DFT results

1. α-quartz GeO2, N(O)-P(Ge), charge 0, C1 symmetry, local vibrational mode: the 3rd highest of 7, shared by the defect's P and N, in a phonon gap: PBEsol at r2SCAN's lattice (remark: its lab check passed, but had no case like this) harm. freq. 708 cm⁻¹
2. NiCp(NO) adsorbed on Ni/Si-terminated NiSi(111) precovered with 2.6 H per nm², 1.16 nm² surface supercell: optB88-vdW//rev-vdW-DF2 (remark: the same calculation in rev-vdW-DF2 missed its lab check on clean surfaces) Ead (negative = bound) -2.37 eV, E_ads − E_ads(clean surface), positive if weaker 0.49 eV
3. Mo/Mg(0001) (single adatom, B step, triangular microfacet): RPBE (remark: the same calculation in r2SCAN+rVV10 missed its lab check on metal adatoms; the adatom is metastable, as it's lower once it enters or rearranges the surface; functionals disagree on its spin) atomic adsorption energy at the ascending step edge, relative to the free atom (negative if bound) -2.286 eV
4. the gas-phase oxygen transfer Pt(CH3)2(CO) + N2O → PtO(CH3)2(CO) + N2: ωB97X-D3(BJ) molar reaction entropy ΔrS at T = 298 K and p = 1 bar -6.1 J/(mol K), ΔZPE of reaction -2.5 kJ/mol
5. cubic CaF2, Y(Ca)-H(i), charge 0, atom: F with 3 Ca at 2.26 to 2.40 Å and 1 Y at 2.28 Å, 2.3 Å from the defect: PBEsol ΔSCF on r2SCAN geometries (remark: such values missed their lab check, which had only other elements) binding-energy shift of the F 1s photoemission peak from its position in the defect-free material 0.29 eV
6. Cu solute at the Mo(110)∥BLG coincidence-lattice interface, 1.12 nm² per solute atom, 16:22 coincidence of surface unit cells, 6.2° in-plane rotation, strain in graphene of -0.1% and -2.6%: RPBE+D4 (remark: the same calculation in r2SCAN missed its lab check; an idealized interface, with no sites tried inside the graphene; its dispersion energy is unsure; its electronic state is unsure) Rice-Wang ΔW_sep per solute, solute retained on the cleaved Mo surface (< 0 embrittling) -0.15 eV
7. Sb_Se point defect in suspended monolayer GaSe: dielectric-dependent range-separated hybrid r2SCAN q at EF = E_VBM + Eg/2 -1 e, upper limit of the stable charge-state range 1 e, most negative stable charge state -1 e
8. bilayer of H-MoSeTe (Se-Mo-Te from the bottom) on H-MoSeTe (Te-Mo-Se from the bottom) in AbA CbC stacking, stacking listed bottom to top, anions in uppercase: rev-vdW-DF2 (remark: not checked against measurements; sensitive to the choice of valence shells) total energy relative to the AbA BaB configuration 8.45 meV per unit cell, interlayer spacing d (between the facing atomic planes) 3.086 angstrom
9. titanium-doped 4H-SiC (P6_3mc) containing 1.3×10²¹ cm⁻³ of substitutional Ti_C (2.78% of that sublattice), r2SCAN cell dimensions of the dopant-free crystal, periodic neutral dopants, k site 4-fold coordinated by Si, local point group m, spin-orbit effects excluded: LAK on r2SCAN geometries (remark: not checked against measurements) number of free charge carriers in the host bands per impurity atom 0.00
10. bare Ge(100) p(2×2) surface with tilted dimers, Cl atom (bonded to Ge of the surface) of the adsorbed product of the step ZrCl4 → ZrCl3* + Cl*, surface coverage 0.78 nm⁻²: HSE06 ΔSCF on r2SCAN+rVV10 geometries (remark: its lab check passed, but had no case like this; the product may have lower forms) Cl 2p3/2 binding energy (referenced to the vacuum level of the adsorbate-free surface, calibrated to one measured line) 203.01 eV
11. AlN, C(N)-Zr(Al), charge -1, spin 1/2, about Cs symmetry, nucleus: N with 4 Al at 1.89 to 1.91 Å, 3.52 Å from the atom with the most spin: HSE06 quadrupolar coupling constant CQ for nitrogen-14 -0.14 MHz, asymmetry parameter η 0.27, atomic spin population (Voronoi partitioning) 0.018 electrons, s-projected spin magnetization within the atom's PAW sphere 0.001 electrons, PAW-sphere p spin population of the atom 0.001 electrons
12. α-quartz SiO2 [P3221], interstitial Ir, charge 0, spin 1/2, about C1 symmetry, nucleus: O with 2 Si at 1.63 to 2.03 Å and 1 Ir at 1.97 Å, 1.97 Å from the atom with the most spin: HSE06 (remark: the sign means little, as η is near 1) e²qQ/h for ¹⁷O 5.29 MHz, asymmetry parameter η 0.94